## amorphous Ga-Zn-O with Ga:Zn = 1:5, Zn atom (neighbours O at 1.97, 1.99 and 2.03 Å; nearest metal Zn at 2.54 Å; 4.5 Å from the defect) with the most spin in its sphere at an O vacancy holding one H (charge 0; as H on metal; the missing O was bonded to 2 Ga and 1 Zn; nearest metals Ga at 1.9 Å, Ga at 2.1 Å, Zn at 2.5 Å, Zn at 2.8 Å and Zn at 2.8 Å)
r²SCAN results
remark: a learned potential made the glass; it may ionize in a larger cell; this form is never the stable one in HSE06
local s spin magnetization inside the PAW sphere: 0.083 electrons
p-projected spin density integrated over the atomic PAW sphere: 0.056 electrons
d-orbital spin population in the atom's PAW sphere: 0.008 electrons

## CuAu-ordered Ga0.5Al0.5As, Nb_Al defect, alloy with ordered site occupancies
DD-RSH-CAM results
remark: less sure for a partly filled d or f shell; a charge may not be stable
(+/2+) charge transition level above the VBM: 0.04 eV
(+/2+) charge transition level below the CBM: 1.97 eV

## Rh(acac)3* ⟶ Rh(acac)2* + acac* over Rh(111) at an acac precoverage of 0.6 nm⁻², 1.57 nm² cell, acac: acetylacetonate
RPBE//rev-vdW-DF2 results
remark: an earlier saddle may be higher; the reactant is unbound in this method, so this means little
intrinsic activation energy of the surface step, from the adsorbed reactant: 1.55 eV

## pristine Ag(111), ordered monolayer of the phosphonic acid C12H11O3P (R-PO(OH)2 → RPO3H* + ½ H2, R = biphenyl-4-yl), 3.97 × 10¹⁴ molecules/cm², 2 per cell
rev-vdW-DF2 results
remark: not checked against measurements
reaction energy per molecule relative to the uncoated surface and gas-phase molecules (negative = favorable): -1.72 eV
monolayer formation energy per unit area from the uncoated surface and the gas (negative if favourable): -6.8 eV/nm²
work function of the surface without the monolayer: 4.80 eV

## hafnon (hafnium(IV) silicate), Sc_Hf defect, charge +1, spin 1, about C1 symmetry, nucleus: O with 1 Si at 1.65 Å and 2 Hf at 2.18 to 2.28 Å, 4.39 Å from the atom with the most spin
DD-PBE0 on HSE06 geometries results
remark: a lower, rearranged state exists
isotropic part of the ¹⁷O hyperfine tensor: -19.3 MHz
¹⁷O anisotropic HFCC A_aniso (A∥ = A_iso + 2A_aniso): -19.6 MHz
¹⁷O quadrupole coupling constant: 3.27 MHz
spin-up minus spin-down electron count in the atom's Voronoi cell: 0.231 electrons

## otherwise adsorbate-free Si(111)-2×2 with adatoms, reaction F* + H* → HF(g) (recombinative desorption) at an adatom and the nearest rest atom (Si-F and Ge-H), A = 1.54 nm² per surface cell
transition-state theory on HSE06-D3(BJ)//r2SCAN+rVV10 results
remark: r2SCAN+rVV10 missed its lab check on barriers
log10 of the rate constant in s⁻¹ at 400 °C: -5.5
log10 of the rate constant in s⁻¹ at 600 °C: -1.2
log10 of the rate constant in s⁻¹ at 800 °C: 1.6
log10 of the rate constant in s⁻¹ at 1000 °C: 3.5

## wurtzite gallium mononitride, Ca_Ga–Si_Ga, charge +1, spin 1/2, about C1 symmetry, nucleus: Si with 4 N at 1.73 to 1.80 Å, part of the defect, 5.36 Å from the atom with the most spin
r2SCAN on HSE06 geometries results
remark: the isotropic part lacks core polarization
Fermi-contact hyperfine coupling a for silicon-29: 0.42 MHz
²⁹Si dipolar hyperfine coupling T (A∥ = a_iso + 2T): -0.10 MHz

## gas-phase reaction Pt(PF3)3 → Pt(PF3)2 + PF3
a collision-limit estimate on r2SCAN-D4//PBE0-D3(BJ) results
remark: not checked against measurements
log10 k∞ (s⁻¹), upper bound, 200 °C: 3.4
log10 k∞ (s⁻¹), upper bound, 300 °C: 6.1
log10 k∞ (s⁻¹), upper bound, 400 °C: 8.0

## elimination of neutral PH3 from gaseous Mo(CO)5(PH3)⁻ (a loosely bound anionic complex) to form Mo(CO)5⁻
ωB97M-V//ωB97X-D3(BJ) results
remark: not checked against measurements
dissociation energy at 0 K: 0.11 eV

## substitutional Sb impurity at a lattice site 0.3 Å beneath the (10-11) surface of Ru
r2SCAN+rVV10 on rescaled rev-vdW-DF2 geometries results
remark: the same calculation in rev-vdW-DF2 missed its lab check on pure metals
ΔE for host + SbH3(g) → host with Sb in place of one Ru + 3/2 H2(g) + Ru(s): -3.12 eV
solute segregation energy (zero at the corresponding site 4.4 Å deep, negative where this site is more stable): -2.58 eV

## interstitial H near the interface of SiO2 on Si(110), 0.3 Å into the Si from interface 1, bonded to 1 Si at charge +1, bonded to 1 Si at charge -1
HSE results
remark: one site in one model; its rebonding leaves an atom further out short of a bond; this method missed its lab check
defect effective U parameter centered on charge state 0: -0.71 eV

## trivalent Si center back-bonded to two Si atoms and one O atom near the Si(001)/HfSiO4 interface, 0.6 Å into the Si from interface 2, the lower (001) face of Si against HfSiO4, total charge 0, reaction: Si-H + HF → Si-F + H2
r2SCAN+rVV10 + transition-state theory with a kT/h prefactor results
remark: one path at one site in one model; an end point may not be fully relaxed; more than one step, with one saddle converged; HSE06 and r2SCAN have different tops; not checked against measurements
lg(kf/s⁻¹), ZPE-corrected, at 125 °C: -3.6
lg(kf/s⁻¹), ZPE-corrected, at 400 °C: 3.4
log10 k_−1 (k_−1 in s⁻¹, reverse step, ZPE-corrected) at 125 °C: -15.1
log10 k_−1 (k_−1 in s⁻¹, reverse step, ZPE-corrected) at 400 °C: -3.4

## interstitial H near the pseudomorphic In0.5Ga0.5P/GaAs(001) interface, 0.4 Å deep on the GaAs side of interface 1, q = +1 bonds to 1 P, q = -1 bonds to 1 Ga
HISS results
remark: one site in one model; a metastable level in HSE06; its depth differs with its charge; the same calculation in HSE06 missed its lab check
E(0/-1) − EV, with EV of GaAs: 0.67 eV

## bare Ir(111) surface, band of the umbrella of CH3 bonded to Si (2 modes per cell) at the reacting site after the step SiMe3* → SiMe2* + Me* (earlier: SiMe3(NMe2) dissociates at its bond to NMe2), in-plane cell area of 1.0 nm²
r2SCAN+rVV10 results
remark: not checked against measurements; the product may have lower forms
IR intensity per cell with the field normal to the surface: 7.7 km/mol

## Zn2SiO4 glass, reaction Zn-O + H2 → Zn-H + H-O of one molecule with one Zn-O bond, typical site, 2.07 Å Zn–O bond between the attacked Zn (bonded to 5 O) and the leaving O (bonded to 1 Si and 3 Zn, at 96°, 117° and 121° to the bond), product side
r2SCAN+rVV10 results
remark: a learned potential made the glass; other bonds change too; reducing the cations instead may be far more favourable
leaving-group distance d(Zn–O_lg) at the attacked Zn: 2.58 angstrom
Zn(attacked)–H(attacking, from the molecule) distance: 1.69 angstrom
distance between the attacking H of the molecule and the transferred H: 3.30 angstrom
distance between the leaving O and the transferred H: 0.99 angstrom

## heavily cadmium-doped 3C-SiC (F-43m, doping concentration 1.5×10²¹ cm⁻³, 3.12% C-site substitution), periodic neutral impurities, r2SCAN lattice of the undoped host, spin-orbit coupling neglected
LAK on r2SCAN geometries results
remark: not checked against measurements; its carriers are neither clearly free nor bound
theoretical mean position of the lowest impurity band in the majority spin channel within the gap above E_VBM: 1.66 eV
theoretical EIB,bottom − EV for the lowest majority-spin impurity band in the gap: 1.52 eV
theoretical upper band edge of the lowest majority-channel dopant band within the bandgap, referenced to the VBM: 1.99 eV
fractional occupation of the lowest-energy majority-spin impurity band in the gap: 100 %
share on Cd of the lowest majority-spin impurity band in the gap: 29 %
Cd-neighbor share of the lowest majority-spin in-gap impurity band: 28 %

## w-aluminium nitride, Mg_Al–H_i, charge +1, spin 1/2, about Cs symmetry, nucleus: H with 1 N at 1.03 Å, part of the defect, 4.31 Å from the atom with the most spin
DD-PBE0 on HSE06 geometries results
¹H isotropic hyperfine coupling constant: -0.40 MHz
T(¹H) (A∥ = A_iso + 2T): 0.81 MHz
spin-up minus spin-down electron count in the atom's Voronoi cell: 0.000 electrons

## β-trisilicon tetranitride, Mg_Si–Si_N, 3-coordinate N site, mean N–Si bond length 1.73 Å, spin-only moments 0 μB (charge +1) and 1 μB (charge 0)
HISS results
remark: such values missed their lab check
vertical photoluminescence energy for electron capture at charge +1: 2.07 eV
vertical defect-to-conduction-band transition energy, initial charge 0: 4.19 eV
vertical luminescence energy for valence-band hole capture, initial defect charge 0: 2.44 eV
optical ionization energy (vertical) for hole detrapping from charge +1: 4.55 eV

## near-interface Ga_As in the pseudomorphic In0.5Ga0.5As/InP(001) heterostructure, 9.6 Å from interface 2 on the In0.5Ga0.5As side, at a site with 2 Ga and 2 In nearest neighbours
TASK results
remark: one site in one model; the same calculation in HSE06 missed its lab check
defect effective U parameter centered on charge state -1: 0.40 eV

## α-cristobalite SiO2(101) with a single-silanol density of 4.9 nm⁻², band of the bend of OH bonded to Si (mixed with the Si-O stretch of OH bonded to Si; the lower in wavenumber of 2 such; 3 modes per cell) at the reacting site after the step O-H* + Hf(OiPr)4 → O-Hf(OiPr)3* + iPrOH, in-plane cell area of 1.6 nm²
r2SCAN+rVV10 results
remark: such values missed their lab check in r2SCAN+rVV10; the product may have lower forms
ω_harm (lowest mode of the band): 862 cm^-1
highest harmonic frequency in the band: 902 cm^-1
harmonic vibrational frequency for an electric field normal to the surface: 893 cm^-1
harmonic vibrational frequency (E ∥ surface): 874 cm^-1

## conversion of Al(N(CH3)2)3* and CoCl2* into Al(N(CH3)2)3Cl* and CoCl* on aluminum/cobalt-terminated CoAl(110)
harmonic transition-state theory on rev-vdW-DF2 results
remark: this method missed its lab check on barriers; the program warned about an electronic state; the barrier may be far too high, as the path may not begin at the reactant's lowest pose
log10(kf/s⁻¹) at 200 °C, per site at unit coverages: 2.7
log10(kf/s⁻¹) at 300 °C, per site at unit coverages: 4.3
log10(kf/s⁻¹) at 400 °C, per site at unit coverages: 5.5
log10 of the backward rate constant in site⁻¹ s⁻¹ at 300 °C and unit coverages: 6.3

## zinc blende gallium(III) antimonide (#216), Hf_Ga defect, in the q = +1 charge state
r²SCAN results
off-centre shift of hafnium relative to the lattice site: 0.00 angstrom

## breaking of the Si–N bond in the SiCN model compound Si(CH3)(OH)2-NHSiH3 by HF combined with HCl under aqueous conditions, 3 additional explicit water molecules, 1 M preassociated etchant, associative pathway
ωB97M-V/SMD//B3LYP-D4 results
remark: this method missed its lab check
Eel(reactant complex) − Eel(separated reactants): -77.2 kJ/mol
TS1 electronic energy relative to infinitely separated reactants (Si-F bond forming, H transferring): -54.7 kJ/mol
electronic energy of the adduct intermediate relative to the separated reactants: -100.5 kJ/mol
ΔE(TS2, Si–N cleavage) relative to separated reactants: -95.0 kJ/mol
electronic energy change from the isolated reactants to the product complex: -150.3 kJ/mol

## polar Pca2_1 HfO2(111) slab between the (0001) faces of two ruthenium electrodes shorted together, 6 cation planes thick, hcp Ru strained to fit the film, abrupt single-domain model, polarization counted from cubic fluorite, with 1/2 O removed for each outermost cation at its top interface, polarized toward the top interface
r2SCAN+rVV10 results
remark: not checked against measurements
Φn(top interface) − Φn(stoichiometric top interface): -0.49 eV

## SnF4 (001), reaction Sn* + 4 F* + 3 HNMe2(g) → Sn vacancy + SnF(NMe2)3(g) + 3 HF(g) at a top Sn atom (originally bonded to 6 F), surface area of 1.65 nm² per cell
HSE06-D3(BJ)//r2SCAN+rVV10 results
remark: r2SCAN+rVV10 missed its lab check on which materials etch
overall reaction energy, normalized per atom removed: 5.35 eV

## amorphous In-Zn oxide (In:Zn = 1:2), O atom (bonded to 2 In and 1 Zn; 2.84 Å from the defect) at an O vacancy holding one H (charge -1; as H on metal; the missing O was bonded to 3 In and 2 Zn; nearest metals In at 1.8 Å, Zn at 2.1 Å, In at 2.3 Å, In at 2.8 Å and Zn at 2.9 Å)
LAK on r2SCAN geometries results
remark: such values missed their lab check; a learned potential made the glass; it may ionize in a larger cell; metals trap two of the electrons, and in HSE06 such forms are almost never as stable as charge +1
NQCC C_Q for ¹⁷O: 3.10 MHz

## H3PO4-mediated Si–N bond breaking with H3O⁺ participation in the Si(NH2)3-N(SiH3)2 cluster model of SiN_x in aqueous media, 3 additional explicit water molecules, 1 M preassociated etchant, associative pathway
LC-ωPBE-D3(BJ)/SMD//B3LYP-D4 results
remark: this method missed its lab check
G_rel of the reactant complex (RC) at 25 °C, with the infinitely separated reactants set to zero: -33.0 kJ/mol
activation free energy from the separated reactants to the first transition state (Si–O bond formation) at 25 °C: -17.3 kJ/mol
Gibbs free energy change from the separated reactants to the second intermediate, an adduct, at 25 °C: -82.2 kJ/mol
G_rel of the 3rd TS (Si-O bond-forming step, T = 25 °C, zero at separated reactants): -75.5 kJ/mol

## Ga2O3 in the amorphous phase, O atom (bonded to 3 Ga; 2.82 Å from the defect) at interstitial H (charge +1; as a hydroxyl; nearest metals Ga at 2.4 Å, Ga at 2.5 Å, Ga at 2.8 Å, Ga at 3.0 Å and Ga at 3.1 Å)
LAK on r2SCAN geometries results
remark: such values missed their lab check; a learned potential made the glass; includes a lasting rearrangement of the glass
NQCC C_Q for ¹⁷O: 4.94 MHz

## Zr substituting for Al at the (211) twin boundary in θ-CuAl2, substituting for Al 4.0 Å from the boundary plane, one solute atom per 0.74 nm²
r²SCAN results
remark: not checked against measurements
solute segregation energy, referenced to a substitutional site in bulk CuAl2 (negative values favour segregation): 0.05 eV

## β-ZrF4(100) with one added ZrF4 unit, reaction ZrH* + 3 F* → ZrHF3(g) at the added Zr atom (originally bonded to 6 F), 1.54 nm² cell
HSE06-D3(BJ)//r2SCAN+rVV10 results
remark: not checked against measurements
desorption energy (E_des) of the etch product: 1.67 eV

## beryllium- and titanium-codoped wurtzite AlN, with 25% and 25% of cation sites occupied, respectively, cell relaxed to zero stress, single Al24Be12Ti12N48 SQS, all units switched together via the layered hexagonal phase
r2SCAN+rVV10 results
average displacement of the anions with respect to the cations: 1.026 angstrom
effective anion charge averaged over the switching path: -2.96 e

## In-Ga-Zn oxide (amorphous, 1:4:1 metal atomic ratio), Ga atom (bonded to 4 O; 3.69 Å from the defect) at interstitial H (charge -1; as a hydroxyl; nearest metals Ga at 2.3 Å, Zn at 2.6 Å, Ga at 2.6 Å, In at 2.8 Å and Zn at 2.9 Å)
HSE06 on r2SCAN geometries results
remark: such values missed their lab check; a learned potential made the glass; metals trap two of the electrons, and in HSE06 such forms are almost never as stable as charge +1; includes a lasting rearrangement of the glass
nuclear quadrupole coupling constant C_Q of ⁷¹Ga: 17.0 MHz